Simulation summary

amorphous SiO<sub>2</sub> with 4.1 Si-CH<sub>3</sub> groups/nm², O atom (bonded to C and Al, and to Si of the surface) of intact adsorbed AlMe2(OiPr), surface coverage 0.69 nm⁻² by r²SCAN on r²SCAN+rVV10 geometries (remark: one small patch, and a learned potential made the glass) => Bader charge on O in the ground state -1.44 e, Bader charge on core-ionised O, counting the hole's positive charge -0.84 e, increase in the adsorbate's Bader electron population with the core hole (an overestimate of the charge transfer) 0.16